Simulation summary

| formula | space group | functional | electron band mass [m_e] |
|---|---|---|---|
| TlNiAlF6 | P312 | WC | 5.45 |
| monoclinic MgAg2SiS2TeSe | Cc | TM | 0.60 |